DFT results

- ordered AlAs0.5P0.5 (P-4m2): r2SCAN+rVV10 shear modulus G 48 GPa, Young's modulus 121 GPa
- Ho2 Sc3 Se6 (C2/m): linear response in r2SCAN λ 0.40
- TbCu3S3 (R-3): r²SCAN shear modulus G 38 GPa, Young's modulus 99 GPa
- W17O47 (P2/m): HSE06 crystal density 7.54 g/cc, energy relative to competing phases -12 meV/atom
- Ca1 F1 Mn1 P1 (P4/nmm): r²SCAN crystal density 3.69 g/cc, energy relative to competing phases -10 meV/atom, energy of cohesion 4.62 eV/atom
- Br6 Cu1 S2 (01-2) surface (P-1): r2SCAN+rVV10 work function φ 5.5 eV
- In2TeSe (R3m): r2SCAN+rVV10 magnetization M 0.0 μ_B/atom
- F1 Hg1 (I4/mmm): HSE06 computed min. direct gap 3.67 eV
- Hf3 Ir2 Mn1 (Cmmm): r²SCAN magnetization M 0.0 μ_B/atom
- Ta1 W7 (P4/mmm): r²SCAN mean atomic volume 16 Å3/atom
- Cs2 F6 Sn1 (P-3m1): strained cells' stresses (r2SCAN) AMSET input longitudinal modulus 41 GPa
- Ag2 Cl2 I1 (Immm): HSE06+D3 computed energy band gap 0.0 eV
- Ag2 Be1 Si1 Te4 (I-4): Boltzmann equation in r2SCAN+rVV10 proportion of κL due to wave-like phonon tunnelling at 300 K (Boltzmann equation, r2SCAN) 6.20 %, anisotropy factor κ_lat(max)/κ_lat(min) at T = 300 K from the BTE with the r2SCAN meta-GGA 1.19, κ_lat along the lowest-conductivity axis (T = 300 K, BTE, r²SCAN) 1.31 W m⁻¹ K⁻¹, average relative linewidth ⟨Γ/ω⟩ at 300 K from the r2SCAN phonon Boltzmann equation 2.66 %, orientation-averaged phonon thermal conductivity at 300 K from r²SCAN Boltzmann transport calculations 1.48 W m⁻¹ K⁻¹
- Cu2CdSnSeS3 (Cm): r2SCAN+rVV10 crystal density 5.11 g/cc, energy relative to competing phases 18 meV/atom, energy of cohesion 3.62 eV/atom
- Al1 K1 Mo2 O8 (10-13) surface (P-3m1): r²SCAN surface energy per unit area 0.4 J/m^2
- In1 Pt2 Y2 (P4/mbm): the bands' velocities (r2SCAN, with PBEsol's spin-orbit correction) plasma frequency ωp (r²SCAN, with any spin-orbit correction) 3.78 eV